Calculated properties

crystal, case, functional, remark, C_Q (e²qQ/h) of ⁶⁷Zn [MHz], electric field gradient asymmetry parameter
a-InGaZnO4 (cooling rate 270 K/ps), "Zn atom (bonded to 4 O; 2.03 Å from the defect) at an O vacancy (charge +2; the missing O was bonded to 1 In, 1 Ga and 1 Zn; nearest metals Zn at 2.0 Å, In at 2.3 Å, Ga at 2.5 Å, Zn at 3.1 Å and In at 3.3 Å)", DFT-r2SCAN, such values missed their lab check; a learned potential made the glass, 46.6, 0.18